formula, space group, theory, remark, formation energy from the elements [eV atom⁻¹], measured
α-PtZr, -, RPBE, -, -1.10, formation enthalpy -190 kJ/mol
triphylite (lithium iron phosphate), -, PBE+D3, D3 may have made this false, -2.00, "formation enthalpy -1616 kJ/mol (triphylite, 298 K)"
Ti2GeC MAX phase, P63/mmc, PBE, -, -0.82, -
CePt, Cmcm, r2SCAN+rVV10, -, -1.14, "formation enthalpy -207.6 kJ/mol (298 K, high temperature calorimetry)"